{"compound": "Ga3Al2P2N3", "space_group": "R3m", "method": "DFT-PBEsol", "lowest optical phonon frequency at Γ (imaginary shown as negative) [cm⁻¹]": 61.47}
{"compound": "NaCl-type SrO", "system": "[111] axis strained uniaxially by -2.4%", "expt.": "unstrained SrO (Fm-3m): electronic permittivity 3.31 (square of refractive index, labelled sodium D line), refractive index 1.87 (at 589.3 nm, 293 K)", "method": "r2SCAN+D4", "lowest optical phonon frequency at Γ (imaginary shown as negative) [cm⁻¹]": 220.2, "ε_∞ (isotropic average)": 3.528, "polarization-averaged long-wavelength refractive index": 1.878, "optical anisotropy Δn (n_e − n_o)": -0.010}
{"compound": "MgZnCd2Te4", "space_group": "Amm2", "method": "DFT (r2SCAN)", "ΔE_f [eV/atom]": -0.68}
{"compound": "AuInPd", "space_group": "F-43m, No. 216", "method": "HSE12", "electronic density of states near the Fermi level (within about 0.4 eV) [states/eV per atom]": 0.339, "maximum phonon frequency at Γ (simulation cell) [cm⁻¹]": 163.5}
{"compound": "SrMgAu5", "space_group": "I-4m2", "method": "DFT (LDA)", "electronic density of states near the Fermi level (within about 0.2 eV) [states/eV per atom]": 0.373}
{"compound": "MnF2Cl2", "space_group": "P2/c, No. 13", "system": "pressurized to 4.5 GPa", "method": "rVV10", "remark": "without LO-TO splitting", "maximum zone-center phonon frequency (no LO-TO splitting) [cm⁻¹]": 555}
{"compound": "Ta2NbRu6Pt3", "space_group": "C2/m, No. 12", "system": "pressurized to 4 GPa", "method": "DFT-PBEsol", "lowest optical phonon frequency at Γ (imaginary shown as negative) [cm⁻¹]": 99.28}
{"compound": "InB3N4", "space_group": "P-43m, No. 215", "system": "+2% equibiaxial strain in (111)", "method": "DFT-PBEsol", "V/N [Å3/atom]": 8.2}
{"compound": "CsAuMgTe2", "space_group": "Cmme, No. 67", "method": "hybrid DFT (HSE06)", "a [angstrom]": 6.994, "unit-cell edge length b [angstrom]": 15.45, "lattice constant c [angstrom]": 6.842, "D_calc [g/cc]": 5.475, "mean nearest-neighbour distance [angstrom]": 2.921, "shortest Te–neighbor distance in the first coordination shell [angstrom]": 2.595}
{"compound": "Au3NbSe3Te", "space_group": "R3m, No. 160", "method": "WC", "ΔE_f [eV/atom]": -0.30}
{"compound": "AgIn5Se8", "space_group": "P-42m, No. 111", "method": "PET-MAD-S 1.6 (machine-learned potential)", "ΔE_f [eV/atom]": -0.65}
{"compound": "SnPt2Se6", "space_group": "R-3, No. 148", "method": "rVV10", "remark": "doubtful: it relaxed to a cell whose proportions differ from the given one's by over 8%", "ΔE_f [eV/atom]": -0.36}
{"compound": "Sc4La3BiO12", "space_group": "P1, No. 1", "system": "biaxially strained by +2% in the (001) plane, cell otherwise fixed", "method": "DFT (r2SCAN)", "lowest optical phonon frequency at Γ (imaginary shown as negative) [cm⁻¹]": 42.69, "ε_∞ (isotropic average)": 4.783, "polarization-averaged long-wavelength refractive index": 2.187}
{"compound": "BaSr2ZrAl2O9", "space_group": "P-3m1, No. 164", "system": "-1% equibiaxial strain in (0001)", "method": "DFT-PBEsol", "V/N [Å3/atom]": 12.0}
{"compound": "ScZrV2Bi2", "space_group": "I4mm, No. 107", "method": "DFT (r2SCAN)", "ΔE_f [eV/atom]": -0.22}
{"compound": "CaAu2AgZn2", "space_group": "P-3m1, No. 164", "system": "-3% equibiaxial strain in (0001)", "method": "BEEF-vdW", "electronic density of states near the Fermi level (within about 0.2 eV) [states/eV per atom]": 0.413, "strain energy E_s [meV per atom]": 14.49, "average in-plane stress (tensile positive) [GPa]": -3.879}